First-principles data

crystal & space group & system & functional & density of states within about 0.2 eV of the Fermi level [states/eV per atom] \\
\hline
C$_{2}$GePb$_{3}$ & P3m1, trigonal & uniaxial strain ∥ [0001]: +4.5% & PW91 & 0.317 \\